DFT results

| crystal | space group | theory | bulk modulus [GPa] |
|---|---|---|---|
| Cd4ZnO5 | R3m | r²SCAN | 111 |